Computed values

hybrid DFT (HSE06) predicts that V_Si near the polar-face nitrided SiO2–4H-SiC interface (3.2 Å into the 4H-SiC from interface 1, the Si face, (0001), of 4H-SiC against nitrided SiO2, at a site bonded to 4 C) (remark: one site in one model; the defect moves or rebonds away from this site; a broken-symmetry spin state; this method missed its lab check) has an ε(0/-2) − E_VBM, 4H-SiC of 2.16 eV, a 0/-2 ionization level below the CBM of 4H-SiC of 0.98 eV, a (0/-2) charge transition level above the VBM of amorphous SiO2 of 4.68 eV and a trap depth below the conduction band of amorphous SiO2, 0/-2 transition of 2.79 eV.